Computed values

Formula & Space group & System & Theory & Remark & Result \\
\hline
BaMgO2 & R-3m, no. 166 & - & r²SCAN & - & formation energy from the elements -2.50 eV atom⁻¹ \\
RbCuGeS3 & C2/c, no. 15 & - & r²SCAN & - & magnetization M 0.00 μB/atom \\
EuTiO3 & I4/mcm & - & r²SCAN & - & calculated bandgap energy 0.00 eV \\
Li2SrSiO4 & P3121 & (10-12) surface & r²SCAN & - & surface energy 1.08 J/m2 \\
tetragonal Fe3B & I-4 & - & r²SCAN & - & magnetization M 1.82 μB/atom \\
ScTi6N9 & R-3, no. 148 & - & r²SCAN & - & formation energy from the elements -1.69 eV atom⁻¹ \\
TiPt5Si & P4/mmm, no. 123 & - & LDA & - & bulk elastic modulus 266 GPa \\
CsLaZnTe3 & Cmcm, no. 63 & - & r2SCAN+rVV10 & - & magnetization M 0.00 μB/atom \\
NaTaB3 & R-3m, no. 166 & - & r²SCAN & - & volume per atom 11.6 Å³ per atom \\
OsIr2 & Immm, no. 71 & - & r²SCAN & - & formation energy from the elements 0.00 eV atom⁻¹ \\
Y2ScSi2 & Pnma, no. 62 & N_i & r²SCAN & - & binding energy of an extra nitrogen atom to the host lattice 2.19 eV; volume change on inserting one N atom 0.2 Å^3; total magnetic moment of the cell with one extra N atom relative to the pristine cell -1.07 Bohr magnetons \\
polytetrafluoroethylene & Pnma, no. 62 & - & r²SCAN & - & ε∞ (r2SCAN) 2.10 \\
Mn3SnBi & R-3m, no. 166 & - & r²SCAN & - & ρ_calc 7.99 g/cm3; formation energy with respect to competing phases 94 meV atom⁻¹; cohesion energy 3.01 eV atom⁻¹; DOS at the Fermi level 0.58 per eV per atom \\
Na7TlCl8 & Fm-3m, no. 225 & - & r2SCAN+rVV10 & - & rigidity modulus 15 GPa; modulus of elasticity in tension 38 GPa \\
Li4BaCa2Si2N6 & C2/m, no. 12 & (1 1 1)-oriented surface & r²SCAN & perhaps lowered by a distortion & surface energy 0.66 J/m2 \\
BaVF7 & Pa-3, no. 205 & - & r²SCAN & - & bulk elastic modulus 55 GPa \\
CdTi4(AsO4)6 & P-1, no. 2 & - & r²SCAN & - & ρ_calc 3.95 g/cm3; formation energy with respect to competing phases 17 meV atom⁻¹; cohesion energy 5.00 eV atom⁻¹ \\
Be4Sb2Te3 & I4_1/amd, no. 141 & - & r2SCAN+rVV10 & - & ρ_calc 5.18 g/cm3; formation energy with respect to competing phases 25 meV atom⁻¹; cohesion energy 3.47 eV atom⁻¹ \\
CsNi20N4 & Cmmm, no. 65 & - & r²SCAN & - & ρ_calc 6.93 g/cm3; formation energy with respect to competing phases 80 meV atom⁻¹; cohesion energy 4.47 eV atom⁻¹; DOS at the Fermi level 0.59 per eV per atom \\
CsRu3O6 & P2_1/m, no. 11 & - & r2SCAN+U & - & volume per atom 17.3 Å³ per atom \\
HgGa2Se2S2 & C2, no. 5 & - & r²SCAN & - & magnetization M 0.00 μB/atom \\
LiGdHg22Cd8S32 & P1, no. 1 & - & r2SCAN+rVV10 & the magnetic order is undecided & max. atomic moment 6.97 Bohr magnetons; saturation magnetic polarisation Js 0.05 T; energy gain of the FM state over the most stable alternative spin configuration 0.0 meV per magnetic atom \\
La2NiO3F2 & C2/c, no. 15 & - & r2SCAN+U & - & formation energy from the elements -3.37 eV atom⁻¹ \\
Ru4Ir6Sb11Te9 & P1 & - & r2SCAN+rVV10 & - & ρ_calc 10.07 g/cm3; formation energy with respect to competing phases 34 meV atom⁻¹; cohesion energy 4.60 eV atom⁻¹; DOS at the Fermi level 0.17 per eV per atom \\